DFT results

| crystal | symmetry | case | theory | remark | result |
|---|---|---|---|---|---|
| monoclinic intermetallic TaNi4Ga (100) surface | C2/m, no. 12 | 4.2 Å slab | HSE06 | doubtful: the k-mesh, or the interpolation on it, may be too coarse | work function φ 4.46 eV |
| tetragonal intermetallic Ca2Ir3ZnGa4 | P-4m2, no. 115 | substitutional cadmium impurity at the gallium site (Cd(Ga)) (site 2 of 3), substitution level 1/16 | r²SCAN | - | unit-cell parameter a 4.097 Å; cell parameter along the c axis 10.90 Å; mean dopant-site bond length (CN = 4) 2.681 Å; change in cell volume per atom 0.714 % |
| trigonal ordered PtSe1.2Te0.8 | P-3m1, no. 164 | substitutional phosphorus impurity at the tellurium site (P(Te)) (site 2 of 2), substitution level 1/12 | optB88-vdW | - | density of electronic states g(E) within roughly 0.4 eV on either side of the Fermi level 0.339 states/eV per atom |
| rhombohedral intermetallic YZr2Zn9 | R-3m, no. 166 | - | MACE-MPA-0 (machine-learned potential) | - | bulk elastic modulus 81 GPa |
| rhombohedral intermetallic Ti2TaMo2 | R-3m, no. 166 | neutral molybdenum-on-tantalum antisite (Mo(Ta)), 35-atom simulation cell | r²SCAN | - | average outward breathing displacement of the defect's nearest neighbours -0.015 Å; max. displacement of host atoms 0.036 Å |
| orthorhombic ordered Ga0.6Al0.4P0.8Sb0.2 (010) surface | Imm2, no. 44 | 4.0 Å slab | LDA | - | theoretical direct band gap 0.903 eV |
| tetragonal intermetallic Sc4IrBi2 (100) surface | I4/mcm, no. 140 | 11.0 Å slab | PBEsol | - | density of electronic states g(E) within roughly 0.2 eV on either side of the Fermi level 0.702 states/eV per atom |
| In2GaAl5As8 | Pm | Zn substituting for Al (site 5 of 5), 1 in 10 | HLE17 | - | theoretical maximum gap around the Fermi energy 1.071 eV; theoretical energy gap between occupied and unoccupied states 0.000 eV |
| tetragonal intermetallic Fe6Co | I4/mmm, no. 139 | - | EAM (force field) | - | V/N 11.6 A^3/atom |
| orthorhombic intermetallic MnFe3PtNi3 | Imm2, no. 44 | - | PBEsol | - | V/N 11.5 A^3/atom |
| orthorhombic intermetallic Ca2Ir2Ni (100) surface | Immm, no. 71 | 10.8 Å slab | r2SCAN+rVV10 | doubtful | density of electronic states g(E) within roughly 0.2 eV on either side of the Fermi level 0.717 states/eV per atom |
| tetragonal intermetallic IrPt8 (110) surface | I4/mmm, no. 139 | 5.9 Å slab | HISS | - | theoretical E_gap 0.00 eV |
| orthorhombic Cr3CN (110) surface | Cmcm, no. 63 | 7.9 Å slab | HSE06 | doubtful: it includes the strain energy of another functional's geometry | surface formation energy 2.64 J/m2 |
| intermetallic RuIrCo3 | - | (010) slab, ≈7-Å-thick layer with the outermost Co substituted by Ni, indices in the ordered crystal's lattice basis | PBEsol | - | density of electronic states g(E) within roughly 0.2 eV on either side of the Fermi level 1.534 states/eV per atom; spin polarization near the Fermi level -9.66 %; largest single-site spin moment (m_max) 0.977 μB |
| TaW2Mo2 | R-3m | (0001) surface, 4.6 Å film | r²SCAN | - | theoretical E_gap 0.00 eV |
| trigonal calcium magnesium copper phosphide CaMgCu2P2 | P-3m1, no. 164 | neutral phosphorus interstitial (P(i)), 24-atom simulation cell | HSE06 | - | density of electronic states g(E) within roughly 0.4 eV on either side of the Fermi level 0.213 states/eV per atom |
| NbWCrN3 | Cm | - | PBEsol | - | unit-cell parameter a 5.016 Å; length of lattice vector b 2.862 Å; cell parameter along the c axis 8.344 Å |
| tetragonal intermetallic Nb3WMo4 | P4/mmm, no. 123 | substitutional titanium impurity at the tungsten site (Ti(W)), substitution level 1/4 | r2SCAN+SOC | - | density of electronic states g(E) within roughly 0.4 eV on either side of the Fermi level 0.629 states/eV per atom |
| rhombohedral ordered Sc2CuGa0.5Al0.5 | R-3m, no. 166 | - | PBEsol | - | density of electronic states g(E) within roughly 0.4 eV on either side of the Fermi level 0.763 states/eV per atom |
| RbAgHgSe2 | C2/m | (010) surface, 4.4 Å film | LDA | - | ionization energy 4.86 eV |
| Sb4Te3 | R-3m | Hf substituting for Sb (6-fold site), 1 in 16 | HSE06 | - | theoretical energy gap between occupied and unoccupied states 0.000 eV |
| hexagonal lanthanum manganese indium sulfide La3MnInS7 | P6_3, no. 173 | - | HSE06 | not the ground state | formation enthalpy -1.88 eV atom⁻¹ |
| tetragonal ordered Cs0.5Rb0.5CdSb | P4mm, no. 99 | substitutional indium impurity at the cadmium site (In(Cd)), substitution level 1/8 | LDA | doubtful: it includes the strain energy of another functional's geometry | ΔE_sub -0.01 eV |
| HfZrCu6 | R-3 | (11-20) surface, 7.4 Å film | r2SCAN+D3(BJ)-ATM | - | work function φ 4.73 eV |
| orthorhombic CuPSe (001) surface | Pnma, no. 62 | 5.4 Å slab | HSE06 | - | work function φ 4.96 eV |
| chalcopyrite CuBSe2 | - | substitutional iron impurity at the boron site (Fe(B)), substitution level 1/10 | PBEsol | doubtful: the moment doesn't fit the electron count, so bands are partly filled on this k-mesh | total spin magnetic moment of the cell 4.185 μB; largest single-site spin moment (m_max) 3.006 μB |
| K5H4F | Immm | (100) surface, 3.9 Å film | HSE06 | - | film thickness t from the outermost nuclear positions 1.758 Å; smallest interatomic separation 2.458 Å |
| tetragonal copper oxide CuO | P4_2/mmc, no. 131 | substitutional molybdenum impurity at the copper site (Mo(Cu)), substitution level 1/16 | PBEsol | doubtful | ΔE_sub -0.53 eV |
| tetragonal calcium cobalt fluoride CaCoF4 (001) surface | I4_1/a, no. 88 | 8.2 Å slab | HSE06 | - | largest single-site spin moment (m_max) 2.678 μB |
| monoclinic intermetallic La2Ni2Ga | C2/c, no. 15 | substitutional zinc impurity at the gallium site (Zn(Ga)), substitution level 1/6 | PBEsol | - | ΔE_sub 0.67 eV |
| Ta4CrW3N4 | I4mm | - | r²SCAN | - | density 15.83 g/cm3; mean distance to the closest neighbouring atom 2.171 Å; unit-cell parameter a 4.329 Å; cell parameter along the c axis 15.49 Å; average nearest-neighbor distance for chromium atoms 2.098 Å; average nearest-neighbor distance for tungsten atoms 2.184 Å |
| monoclinic La3NOS2 | C2/m, no. 12 | - | HISS+SOC | - | theoretical E_gap 3.35 eV |